Calculated properties

We ran DFT (r2SCAN) on trigonal LiMnPuO6 (P-31c, #163) and found that its distance between the nearest manganese and oxygen atoms is 1.89 angstrom, its distance between the nearest plutonium and oxygen atoms is 2.00 angstrom and its distance between the nearest lithium and oxygen atoms is 2.22 angstrom.
When rhombohedral Li2LaAtO6 (R-3, #148) is calculated with DFT (r2SCAN), the modulus of the oxygen nuclear quadrupole coupling e²Qq/h is 8.84 MHz and the position of the highest-frequency peak in the oxygen NQR spectrum is 2.65 MHz.
When monoclinic Na4AgTeO6 (C2/c, #15) is calculated with DFT (r2SCAN), the abs(m_spin) on Ag (SOC) is 0.41 Bohr magnetons and the total m_s (with SOC) is 1.00 μB per formula unit.
We ran r2SCAN+rVV10 on monoclinic Fr2PuO2Cl4 (C2/m, #12) and found that its valence-band effective DOS at 300 K is 1.1e+20 cm⁻³, its energy separation to the next valence band of the same spin is 0.34 eV and its energy separation between the spin-up and spin-down valence-band maxima is 0.46 eV.